{"compound": "platinum(II) sulfate", "space_group": "P4₂/m", "method": "r²SCAN", "conduction-band effective mass parallel to the ab plane [m₀]": 8.6, "electron mass parallel to the c-axis [m₀]": 4.9}
{"compound": "KLi6BiO6", "space_group": "R-3m", "method": "r2SCAN + SOC", "VB spin splitting [meV]": 0.00, "spin-splitting coefficient α_VB [eV Å]": 0.00, "conduction-electron spin splitting [meV]": 0.00, "conduction-band spin-splitting coefficient α [eV Å]": 0.00}
{"compound": "CuPdSi", "space_group": "P4/nmm", "method": "r²SCAN", "plasma frequency ω_p [eV]": 6.04, "rms electron group velocity at E_F [×10⁵ m/s]": 7.40, "interconnect figure of merit ρλ [×10⁻¹⁶ Ω m²]": 10.9, "minimum plasma energy ħω_p [eV]": 5.86, "largest intraband plasma frequency [eV]": 6.37, "resistivity scaling figure of merit ρλ for the best axis [×10⁻¹⁶ Ω m²]": 10.4}
{"compound": "ZnAu₅Cu₂", "space_group": "I4/mmm", "method": "r²SCAN", "n(Cu 3d) per atom summed over filled states": 9.8, "copper 3d band centre (filled states only, Fermi level at zero) [eV]": -2.50, "n(Au 5d) per atom summed over filled states": 9.8, "gold 5d band centre (filled states only, Fermi level at zero) [eV]": -4.80, "n(Zn 3d) per atom summed over filled states": 10, "zinc 3d band centre (filled states only, Fermi level at zero) [eV]": -7.72}